Y solute in titanium monosilicide [#62] (rich limits from the elemental reference phases or the onset of spontaneous vacancy formation, neglecting secondary compound phases) was studied in PBEsol on r2SCAN geometries (remark: the same calculation in r2SCAN missed its lab check), where its activation energy for Ti-vacancy-mediated diffusion at equilibrium under Ti-rich conditions, referenced to the most stable site equals 6.71 eV and its equilibrium E<sub>a</sub> for Ti-vacancy-assisted diffusion from the ground-state site, Si-rich equals 5.00 eV. Dissolved K in RuTi [Pm-3m] (rich limits set by the pure elements or spontaneous vacancies, ignoring other compounds) was studied in PBEsol on r2SCAN geometries (remark: the same calculation in r2SCAN missed its lab check; may not be converged with the cell's size; this route is in doubt), where its equilibrium E<sub>a</sub> for Ti-vacancy-assisted diffusion from the ground-state site, Ru-rich equals 4.84 eV and its activation energy for Ti-vacancy-mediated diffusion at equilibrium under Ti-rich conditions, referenced to the most stable site equals 7.13 eV. Within RPBE on r2SCAN geometries, K solute in pentatitanium trisilicide [#193] (rich limits from the elemental reference phases or the onset of spontaneous vacancy formation, neglecting secondary compound phases) (remark: the same calculation in r2SCAN missed its lab check) is found to have an activation energy for Ti-vacancy-mediated diffusion at equilibrium under Ti-rich conditions, referenced to the most stable site of 4.89 eV and an equilibrium E<sub>a</sub> for Ti-vacancy-assisted diffusion from the ground-state site, Si-rich of 3.69 eV. Ta solute in titanium diboride [#191] (rich limits from the elemental reference phases or the onset of spontaneous vacancy formation, neglecting secondary compound phases) was studied in PBEsol on r2SCAN geometries (remark: the same calculation in r2SCAN missed its lab check; may not be converged with the cell's size; this route is in doubt), where its activation energy for Ti-vacancy-mediated diffusion at equilibrium under Ti-rich conditions, referenced to the most stable site equals 13.09 eV and its equilibrium E<sub>a</sub> for Ti-vacancy-assisted diffusion from the ground-state site, B-rich equals 9.70 eV. Dissolved Ga in Ti2N [P42/mnm] (rich limits set by the pure elements or spontaneous vacancies, ignoring other compounds) was studied in r²SCAN (remark: this method missed its lab check; this route is in doubt), where its activation energy for Ti-vacancy-mediated diffusion at equilibrium under Ti-rich conditions, referenced to the most stable site equals 6.62 eV and its equilibrium E<sub>a</sub> for Ti-vacancy-assisted diffusion from the ground-state site, N-rich equals 3.56 eV. Within PBEsol on r2SCAN geometries, La solute in titanium carbide [#225] (rich limits from the elemental reference phases or the onset of spontaneous vacancy formation, neglecting secondary compound phases) (remark: the same calculation in r2SCAN missed its lab check; this route is in doubt) is found to have an activation energy for Ti-vacancy-mediated diffusion at equilibrium under Ti-rich conditions, referenced to the most stable site of 6.54 eV and an equilibrium E<sub>a</sub> for Ti-vacancy-assisted diffusion from the ground-state site, C-rich of 5.87 eV.